Computed values

According to DFT-PBEsol, an isolated sheet of VSnS4 (-2% in-plane uniaxial strain perpendicular to the shortest lattice vector) has a length of lattice vector a of 3.420 Å, a lattice constant b of 6.097 Å, an avg. NN distance r_NN of 2.391 Å, a distance between the outermost atomic planes of 2.894 Å, a d_min(S–first shell) of 2.345 Å and a maximum distance from S to its first-shell neighbors of 2.555 Å.

At the DFT-PBEsol level, Li7Mg (space group P-6m2) (biaxially strained by +2.4% in the (0001) plane) shows a length of lattice vector a of 6.221 Å.

At the DFT-PBEsol level, Sr2FeVO6 (space group P4/mmm) (at 4 GPa) shows a length of lattice vector a of 3.787 Å, a unit-cell parameter c of 7.533 Å, a ρ_calc of 5.810 g cm⁻³, an avg. NN distance r_NN of 2.024 Å, a d_min(V–first shell) of 1.841 Å and a maximum distance from V to its first-shell neighbors of 1.894 Å.

According to DFT-PBEsol, ordered Hf0.5Zr0.5N (space group P-6m2) has a length of lattice vector a of 3.145 Å, a unit-cell parameter c of 5.416 Å, a ρ_calc of 10.66 g cm⁻³ and an avg. NN distance r_NN of 2.260 Å.